Simulation summary

Crystal, Space group, System, Theory, Result
BiSn2Ga2 (1 0 0) surface, P4/mbm, t_film = 4.3 Å, DFT (LDA), electronic DOS in a window of about ±0.2 eV centered on the Fermi energy 0.526 states/eV per atom
ZnCr2C (11-20) surface, R-3m, t_film = 8.4 Å, N12, electronic DOS in a window of about ±0.2 eV centered on the Fermi energy 0.944 states/eV per atom; electron spin polarization in an energy window around EF 21.70 %; maximum site-projected spin moment 2.555 μ_B